CuInP2S6-type monolayer of CuGaP2S6 at the transition state of uniform polarization reversal, polar state with its dipole up, applied field given as D/ε0, vertical, positive upward, ions clamped / PBEsol (remark: not checked against measurements) / energy relative to its polar form at 2 V/nm 203.53 meV per 10-atom cell